{"compound": "amorphous indium gallium oxide with an atomic In:Ga ratio of 1:5", "system": "O atom (bonded to 3 Ga; 3.04 Å from the defect) at an O vacancy (charge 0; the missing O was bonded to 4 Ga; nearest metals Ga at 1.5 Å, Ga at 2.0 Å, Ga at 2.3 Å, Ga at 2.4 Å and Ga at 3.3 Å)", "method": "LAK on r²SCAN geometries", "remark": "such values missed their lab check; a learned potential made the glass", "quadrupole coupling C_Q of ¹⁷O [MHz]": 4.37}
{"compound": "unsupported (101) nanosheet comprising 8 cationic layers of orthorhombic Pca21-ZrO2", "system": "polar axis along c, under +1.5% biaxial strain, clean surfaces", "method": "one-shot HSE06 on r²SCAN+rVV10 orbitals and geometries", "remark": "not checked against measurements; it may have no barrier to the lower form; only metastable; the k-mesh can miss a band edge", "electron affinity (from the bulk band edge, polarization's positive face) [eV]": 1.23}
{"compound": "bare Al(111)", "system": "O atom (bonded to 3 Al of the surface) of reacted H2O2 (split into H2O (on Al) and O (on Al)), coverage 0.91 per nm²", "method": "PBEsol ΔSCF on r²SCAN+rVV10 geometries", "remark": "not checked against measurements; other products may be lower", "core-level O 1s binding-energy shift (relative to O bonded to H and O in gaseous H2O2, after adding the adsorbate-free surface's work function) [eV]": -5.70}
{"compound": "gas-phase oxidative-addition pathway from MoI4 + H2 to MoH2I4", "method": "ωB97X-D3(BJ)", "Hirshfeld charge on the Mo in the first reactant [e]": 0.34, "H-H distance (reacting bond in the second reactant) [Å]": 0.76, "H-H Mayer bond order (reacting bond in the second reactant)": 1.00}
{"compound": "4H-SiC", "space_group": "P63mc, no. 186", "system": "defect pair of a fluorine substitutional on carbon and a gallium substitutional on silicon, 4H polytype, charge +1, spin 1/2, on the hexagonal site of Si and the quasi-cubic site of C, about C1 symmetry, nucleus: Ga with 3 C at 1.94 to 1.95 Å, part of the defect, 3.44 Å from the atom with the most spin", "method": "HSE06", "remark": "this charge is never the stable one; the isotropic part lacks core polarization", "principal ⁶⁹Ga hyperfine value (smallest in size) [MHz]": 20.0, "principal ⁶⁹Ga hyperfine value (middle in size) [MHz]": 21.1, "principal ⁶⁹Ga hyperfine value (largest in size) [MHz]": 74.0}
{"compound": "unsupported (101) nanosheet comprising 8 cationic layers of orthorhombic Pca21-Hf0.5Zr0.5O2", "system": "[001] polar axis, Hf and Zr on alternating atomic planes, adsorption of 1 H2O per face plus transfer of 1 H⁺ from the positive to the negative face in each 37 Å² cell", "method": "LDA on r²SCAN+rVV10 geometries", "remark": "not checked against measurements; the bare film is only metastable", "energy change from the bare film (per cell, taking up H2O, negative if favorable) [eV]": -5.271}
{"compound": "Ti(N(CH3)2)2Cl2 adsorbed on Al-terminated γ-TiAl(110) precovered with 17.5 Al per nm²", "system": "1.37 nm² cell", "method": "rev-vdW-DF2", "shortest bond from adsorbate Ti to surface Al [Å]": 2.77, "shortest bond from adsorbate N to surface Al [Å]": 1.94, "shortest bond from adsorbate Cl to surface Al [Å]": 2.38, "Ti-N bond length within the adsorbate [Å]": 2.29, "longest C-N bond length within the adsorbate [Å]": 1.49, "Ti-Cl bond length within the adsorbate [Å]": 2.42}
{"compound": "surface reaction CHNH2_ads → CNH2_ads + H_ads on CoSi2(110), Co/Si termination", "method": "r²SCAN+rVV10//rev-vdW-DF2", "remark": "the same calculation in rev-vdW-DF2 missed its lab check", "activation barrier from the adsorbed reactant [eV]": 1.03}
{"compound": "amorphous indium zinc oxide with an atomic In:Zn ratio of 1:3", "system": "O atom (bonded to 2 In and 1 Zn; 2.54 Å from the defect) at interstitial H (charge -1; as H on metal; nearest metals Zn at 1.6 Å, In at 1.9 Å, Zn at 2.7 Å, Zn at 3.0 Å and Zn at 3.1 Å)", "method": "HSE06 on r²SCAN geometries", "remark": "such values missed their lab check; a learned potential made the glass; usually not the lowest form at this charge", "quadrupole coupling C_Q of ¹⁷O [MHz]": 5.33}
{"compound": "2H-MoTe2 (P63/mmc) with a substitutional Nb_Mo density of 5.4×10²⁰ cm⁻³ (4.17% of the Mo sublattice)", "system": "bulk layered host at its undoped r2SCAN+rVV10 lattice constants, regularly spaced neutral dopants, without spin-orbit effects", "method": "r²SCAN on r²SCAN+rVV10 geometries", "remark": "not checked against measurements", "band velocity relative to the undoped band's (corrected for the array's band folding, at the Fermi surface)": 0.95, "spectral weight kept by the unfolded band (at the Fermi surface) [%]": 83, "share of the band on Nb (at the Fermi surface) [%]": 5.1, "share of the band on the replaced atom before doping (at the Fermi surface) [%]": 2.9}
{"compound": "F in-diffusion at Si/Ti-terminated TiSi(210)", "system": "axes b < c < a, 1.0 F atoms/nm², from its most stable site up to 2.15 Å deep to that 2.15 to 4.3 Å deep", "method": "rev-vdW-DF2", "remark": "not checked against measurements; a host atom moved far off its site; the saddle leads to a state with a displaced host atom", "overall barrier (without zero-point energy) [eV]": 1.12, "zero-point correction to the barrier [eV]": 0, "rate prefactor (300 °C) [s⁻¹]": 4e+12}
{"compound": "clean Ir(111)", "system": "ordered monolayer of the thiol C11H22S (R-SH → RS* + ½ H2, R = undec-10-enyl)", "method": "optB88-vdW on rev-vdW-DF2 geometries", "remark": "this kind of calculation missed its lab check", "packing density with the lowest energy per molecule (out of 3.93, 4.49 and 5.24) [molecules/nm²]": 3.93}